At the r2SCAN+rVV10 level, a-(HfO₂)₀.₄₁₁(SiO₂)₀.₃(Al₂O₃)₀.₁₁₁(ZrO₂)₀.₁₇₈ (remark: a learned potential made the glass) shows a mass per unit volume of 5.768 g/cm³, a Young's modulus of elasticity of 122 GPa, a mean coordination of the cations of 5.32, a mean bond length ⟨d⟩ of 1.965 Å and a per-atom formation energy of -3.38 eV per atom.
According to r2SCAN with HSE06's shift, a-As₂₉Sb₂₀Te₅₁ (at.%) (remark: a learned potential made the glass; this method failed a lab check: Tauc gap, between like materials) has a calculated optical band gap Eg from the Tauc plot of 0.654 eV.
At the r2SCAN with HSE06's shift level, a-Al₀.₆₂B₀.₂Si₀.₁₈O₀.₆₃₆N₀.₆₃₆ (remark: a learned potential made the glass) shows a calculated optical band gap Eg from the Tauc plot of 4.70 eV and a refractive index at 633 nm of 1.832.
At the r2SCAN+rVV10 level, amorphous Ge66Si19Nb15 oxide (remark: a learned potential made the glass) shows a mass per unit volume of 3.332 g/cm³, a Young's modulus of elasticity of 44.5 GPa, a mean coordination of the cations of 4.19, a mean bond length ⟨d⟩ of 1.760 Å and a per-atom formation energy of -2.12 eV per atom.
According to r2SCAN+rVV10, a-In₂O₃–ZnO–SnO₂ (37 mol% In₂O₃, 52.1 mol% ZnO, 11 mol% SnO₂) (remark: a learned potential made the glass) has a mass per unit volume of 6.505 g/cm³, a Young's modulus of elasticity of 105 GPa, a mean coordination of the cations of 5.11, a mean bond length ⟨d⟩ of 2.098 Å and a per-atom formation energy of -1.71 eV per atom.
At the r2SCAN+rVV10 level, a-(Al₂O₃)₀.₁₇(SiO₂)₀.₃₂₇(BaO)₀.₂₅₇(GeO₂)₀.₂₄₆ (remark: a learned potential made the glass) shows a mass per unit volume of 3.628 g/cm³, a Young's modulus of elasticity of 59.4 GPa, a mean coordination of the cations of 4.87, a mean bond length ⟨d⟩ of 2.108 Å and a per-atom formation energy of -2.86 eV per atom.
According to r2SCAN meta-GGA, a-(CaO)₀.₄₉₁(Al₂O₃)₀.₂₂₇(SiO₂)₀.₂₈₂ (remark: a learned potential made the glass) has a static relative permittivity εr of 10.3.
According to r2SCAN with HSE06's shift, amorphous Al39Ca37Si24 oxynitride with 17% N (remark: a learned potential made the glass) has a calculated optical band gap Eg from the Tauc plot of 5.16 eV and a refractive index at 633 nm of 1.742.
At the r2SCAN meta-GGA level, Fe₅₉Ta₇Si₉P₂₅ amorphous alloy (at.%) (remark: a learned potential made the glass) shows a mass per unit volume of 7.580 g/cm³, a mean coordination number ⟨r⟩ of 11.3, a mean bond length ⟨d⟩ of 2.559 Å and a per-atom formation energy of -0.196 eV per atom.
At the r2SCAN+rVV10 level, amorphous Si40C29H20N11 at 2.133 g/cm³ (remark: a learned potential made the glass) shows a Young's modulus of elasticity of 129 GPa, a mean bond length ⟨d⟩ of 1.888 Å, a per-atom formation energy of -0.0801 eV per atom and a pressure (p) of -6.6 GPa.
According to a learned potential, a-Si₀.₇₂Al₀.₂₈O₁.₀₇N₀.₅₂₇ has a density (d) of 2.690 g/cm³, a total atomic number density of 80.48 atoms/nm³ and an average cation CN of 4.06.
According to r2SCAN meta-GGA, Co₇₁Fe₁₅Zr₈Ta₆ amorphous alloy (at.%) (remark: a learned potential made the glass) has a mass per unit volume of 9.185 g/cm³, a mean coordination number ⟨r⟩ of 12.6, a mean bond length ⟨d⟩ of 2.607 Å and a per-atom formation energy of 0.0194 eV per atom.
According to r2SCAN with HSE06's shift, a-(ZrO₂)₀.₇₃₄(Ta₂O₅)₀.₁₅₈(Nb₂O₅)₀.₁₀₈ (remark: a learned potential made the glass) has a calculated optical band gap Eg from the Tauc plot of 4.49 eV and a refractive index at 633 nm of 2.195.
At the r2SCAN with HSE06's shift level, amorphous Si50Al32Y18 oxynitride with 47% N (remark: a learned potential made the glass) shows a calculated optical band gap Eg from the Tauc plot of 4.72 eV and a refractive index at 633 nm of 1.892.
According to r2SCAN meta-GGA, Fe₇₀B₂₄P₆ amorphous alloy (at.%) (remark: a learned potential made the glass) has a mass per unit volume of 7.063 g/cm³ and a per-atom formation energy of -0.0484 eV per atom.
At the r2SCAN with HSE06's shift level, a-Al₂O₃–Y₂O₃ (77 mol% Al₂O₃, 23 mol% Y₂O₃) (remark: a learned potential made the glass) shows a calculated optical band gap Eg from the Tauc plot of 5.77 eV and a refractive index at 633 nm of 1.739.
At the r2SCAN meta-GGA level, W₅₅Co₃₃Ta₁₂ amorphous alloy (at.%) (remark: a learned potential made the glass) shows a mass per unit volume of 16.17 g/cm³, a mean coordination number ⟨r⟩ of 12.6, a mean bond length ⟨d⟩ of 2.769 Å and a per-atom formation energy of 0.270 eV per atom.
At the r2SCAN+rVV10 level, amorphous Si75Zr19P6 oxide (remark: a learned potential made the glass) shows a mass per unit volume of 2.709 g/cm³, a Young's modulus of elasticity of 65.5 GPa, a mean coordination of the cations of 4.23, a mean bond length ⟨d⟩ of 1.709 Å and a per-atom formation energy of -3.04 eV per atom.
According to r2SCAN meta-GGA, a-(TiO₂)₀.₂₁₅(GeO₂)₀.₀₆₂(La₂O₃)₀.₀₂₆(TeO₂)₀.₆₉₇ (remark: a learned potential made the glass) has a static relative permittivity εr of 22.1.
At the HSE06 hybrid DFT level, a-(SiO₂)₀.₅₂(SrO)₀.₃₅(Al₂O₃)₀.₁₃ (remark: a learned potential made the glass) shows a calculated band gap Eg including band-tail states of 5.20 eV.
At the r2SCAN meta-GGA level, amorphous Si39Sr39Ta22 oxide (remark: a learned potential made the glass) shows a ΔE_form of -3.119 eV per atom.
According to r2SCAN+rVV10, amorphous Ti65Ba35 oxide (remark: a learned potential made the glass) has a mass per unit volume of 4.527 g/cm³, a Young's modulus of elasticity of 73.9 GPa, a mean coordination of the cations of 6.26, a mean bond length ⟨d⟩ of 2.315 Å and a per-atom formation energy of -3.37 eV per atom.
At the r2SCAN with HSE06's shift level, a-Si₄₉C₄₀N₁₁ (2.800 g/cc) (remark: a learned potential made the glass; this method failed a lab check: refractive index) shows a refractive index at 633 nm of 2.623.
According to r2SCAN meta-GGA, a-(La₂O₃)₀.₄₈₁(HfO₂)₀.₅₁₉ (remark: a learned potential made the glass) has a static relative permittivity εr of 23.4.
At the r2SCAN meta-GGA level, a-(HfO₂)₀.₆₅₉(Al₂O₃)₀.₁₉₈(SiO₂)₀.₁₄₄ (remark: a learned potential made the glass) shows a static relative permittivity εr of 13.3.
At the r2SCAN+rVV10 level, a-H₄₆C₃₉B₁₅ (2.179 g/cc) (remark: a learned potential made the glass) shows a Young's modulus of elasticity of 257 GPa, a mean coordination number ⟨r⟩ of 4.03, a mean bond length ⟨d⟩ of 1.559 Å, a per-atom formation energy of 0.216 eV per atom and a pressure (p) of 26 GPa.
According to r2SCAN meta-GGA, amorphous Al67La33 oxynitride with 43% N (remark: a learned potential made the glass) has a static relative permittivity εr of 17.2.
According to r2SCAN+rVV10, a-(HfO₂)₀.₇₉₆(Nb₂O₅)₀.₀₇₅(SiO₂)₀.₁₂₉ (remark: a learned potential made the glass) has a mass per unit volume of 7.649 g/cm³, a Young's modulus of elasticity of 128 GPa, a mean coordination of the cations of 5.92, a mean bond length ⟨d⟩ of 2.045 Å and a per-atom formation energy of -3.49 eV per atom.
At the r2SCAN meta-GGA level, amorphous N41Si30H29 at 2.183 g/cm³ (remark: a learned potential made the glass) shows a static relative permittivity εr of 6.03.
At the r2SCAN+rVV10 level, amorphous Al57Hf43 oxide (remark: a learned potential made the glass) shows a mass per unit volume of 6.437 g/cm³, a Young's modulus of elasticity of 155 GPa, a mean coordination of the cations of 5.46, a mean bond length ⟨d⟩ of 1.966 Å and a per-atom formation energy of -3.45 eV per atom.
According to r2SCAN meta-GGA, a-Si₀.₈₉Al₀.₁₁O₁.₆₉₄N₀.₁₆₈ (remark: a learned potential made the glass) has a static relative permittivity εr of 4.43.
At the r2SCAN with HSE06's shift level, amorphous Lu37Hf34Ti29 oxide (remark: a learned potential made the glass) shows a calculated optical band gap Eg from the Tauc plot of 4.59 eV and a refractive index at 633 nm of 2.097.